Computed values

Task: estimate the PBEsol on rescaled r²SCAN geometries result for cleavage through a sheet of interstitial H in the (111) plane of Cu in Fm-3m (4.52 H per nm² or 1 per 4 primitive cells of the plane, neutral cell, cut between atomic planes 2.06 Å apart) (remark: not checked against measurements).
Answer: relaxed W<sub>sep</sub> (total for the two surfaces) 2.78 J/m2